Simulation summary

Task: estimate the rigid-ion Morse (force field) result for BaSrGe2O6 (space group No. 123).
Answer: bulk modulus 194 GPa

Q: What does SevenNet-0 (machine-learned potential) give for TiCu (space group C2/m)?
A: The bulk modulus is 116 GPa.